Computed values

1. rhombohedral europium rhenium sulfide Eu$_{2}$Re$_{6}$S$_{11}$ in R-3c: r2SCAN nearest neighbours (Re–S) 2.38 Å, nearest neighbours (Eu–S) 2.97 Å
2. Fe2PdI8 in C2/m: r2SCAN+U+rVV10 nearest neighbours (Fe–I) 2.49 Å, nearest neighbours (Pd–I) 2.65 Å
3. orthorhombic Ni$_{2}$GeSe$_{3}$ in Imm2: r2SCAN nearest neighbours (Ni–Se) 2.30 Å, nearest neighbours (Ge–Se) 2.47 Å
4. orthorhombic PtZn$_{2}$ intermetallic in Cmcm: r2SCAN nearest neighbours (Pt–Zn) 2.65 Å, nearest neighbours (Zn–Zn) 2.65 Å